GaAs in F-43m, C on As's site at the Ga core of the 90° Shockley partial, Burgers vector 1/6⟨112⟩, line along ⟨110⟩, glide plane (111), core structure: glide set, with the double-period reconstruction, one defect per 16.0 Å of line / HSE06 on r²SCAN geometries (remark: the same calculation in r2SCAN missed its lab check in Si; the core shifts or is rebuilt, so it depends on the defects' spacing; includes the potential of a charged line, which depends on the cell) / binding energy to the dislocation (positive if they attract, Fermi level at mid-gap, charge +1 at the core and -1 in the bulk): 0.39 eV / binding energy to the dislocation (positive if they attract, charge -1): -0.01 eV
cubic Si in Fd3̄m, substitutional N on the Si site at the 30° Shockley partial dislocation, Burgers vector 1/6⟨112⟩, line along ⟨110⟩, glide plane (111), core structure: glide set, with its core atoms paired along the line, one defect per 15.4 Å of line / HSE06 on r²SCAN geometries (remark: the same calculation in r2SCAN missed its lab check) / binding energy to the dislocation (positive if they attract, charge 0): 1.27 eV / binding energy to the dislocation (positive if they attract, charge +1): 1.15 eV